First-principles data

Within PET-OMat-S (machine-learned potential), the MgSc4Ag (101) surface (P4/mmm) (12.6 Å thin film) is found to have a surface energy per unit area of 1.16 J m-2.
Within TM, the (110) surface of PdAgZn2 (Fm-3m) (6.5 Å film) (remark: doubtful: it includes the strain energy of another functional's geometry) is found to have a surface energy per unit area of 1.44 J m-2.
The (010) facet of SrZrO3 (SZO) (C2/c) (10.0 Å thin film) was studied in GGA-PBEsol, where its surface energy per unit area equals 1.17 J m-2.
the Li2AuSn2 (001) surface (I41/amd) (4.9 Å thin film) was studied in PBEsol+D3 (remark: doubtful: it includes the strain energy of another functional's geometry), where its surface energy per unit area equals 1.18 J m-2.
Within PET-MAD-S 1.6 (machine-learned potential), the (101) surface of W3B2 (P4/mbm) (9.7 Å film) is found to have a surface energy per unit area of 3.48 J m-2.
Within MS1, the YRh2As2 (100) surface (P4/nmm) (8.3 Å thin film) (remark: doubtful: it includes the strain energy of another functional's geometry) is found to have a surface energy per unit area of 1.12 J m-2.
the RuIr (110) surface (I41/amd) (9.4 Å thin film) was studied in MS-PBEl (remark: doubtful: it includes the strain energy of another functional's geometry), where its surface energy per unit area equals 3.35 J m-2.
the ScAuAg (110) surface (I4mm) (12.4 Å thin film) was studied in PET-OMat-S (machine-learned potential), where its surface energy per unit area equals 1.02 J m-2.
Within HSE, the ordered Sc2In0.5Ga0.5N (11-20) surface (P-6m2) (8.0 Å thin film) (remark: doubtful: it includes the strain energy of another functional's geometry) is found to have a surface energy per unit area of 1.52 J m-2.
Within r²SCAN, the DyHg (110) surface (Pm-3m) (7.8 Å thin film) (remark: doubtful: the cells may be in different spin or electronic states, so their differences needn't come from the stated change) is found to have a surface energy per unit area of 0.28 J m-2.
Within HSE, the RuNi2Cu2Al5 (110) surface (P4/mmm) (4.2 Å thin film) (remark: doubtful: it includes the strain energy of another functional's geometry) is found to have a surface energy per unit area of 1.68 J m-2.
The (311) facet of damiaoite (PtIn2) (3.8 Å thin film) was studied in N12 (remark: doubtful: it includes the strain energy of another functional's geometry), where its surface energy per unit area equals 0.99 J m-2.